Al_4 supported on non-terminated Si(100) with a p(2×2) buckled-dimer structure, most favorable adsorption geometry found, cluster unreacted with the surface
functional: HSE06+D3(BJ)//r2SCAN+rVV10
remark: the same calculation in r2SCAN+rVV10 missed its lab check; the program warned about an electronic state; the flat form isn't level
energy released per atom when isolated adatoms aggregate into the cluster (positive if exothermic): 0.52 eV
cluster binding energy per atom with respect to atoms in vacuum (> 0 if bound): 3.67 eV
energy to split into supported clusters of 2 and 2 atoms: -0.58 eV

Mo_5 on NH-terminated TiN(111), NH filling every site of the next N layer, most favorable adsorption geometry found, cluster unreacted with the surface
functional: PBEsol
remark: the same calculation in r2SCAN+rVV10 missed its lab check; rests on an intact structure that is metastable against reacting with the surface; an idealized termination
energy released per atom when isolated adatoms aggregate into the cluster (positive if exothermic): 0.70 eV
binding energy of one atom to the rest of the adsorbed cluster, relative to an isolated adatom (positive if bound): 0.44 eV
energy per atom relative to the bulk metal: 2.25 eV
cluster binding energy per atom with respect to atoms in vacuum (> 0 if bound): 4.87 eV
energy to split into supported clusters of 3 and 2 atoms: 2.25 eV

Mo_2 cluster on low-cristobalite SiO2(101) with 4.9 single silanol groups per square nanometre, most favorable adsorption geometry found, cluster unreacted with the surface
functional: rev-vdW-DF2
remark: the same calculation in r2SCAN+rVV10 missed its lab check; rests on an intact structure that is metastable against reacting with the surface
energy released per atom when isolated adatoms aggregate into the cluster (positive if exothermic): 2.34 eV
binding energy of one atom to the rest of the adsorbed cluster, relative to an isolated adatom (positive if bound): 4.69 eV
energy per atom relative to the bulk metal: 4.07 eV
cluster binding energy per atom with respect to atoms in vacuum (> 0 if bound): 2.69 eV